DFT results

[PBEsol] La3Y2(10-11) surface [R-3m], 9.3 Å film: work function = 3.11 eV
[TASK] Pt3AgGa2(110) surface [P4/mmm], 6.1 Å film: work function = 4.51 eV
[r2SCAN] ordered Ba0.5Sr0.5, slab cut parallel to the (001) plane, about 10 Å thick, with Ca for the outermost Sr: work function = 2.43 eV
[HISS] Ti2Se(100) surface [C2/m], 13.7 Å film: work function = 4.23 eV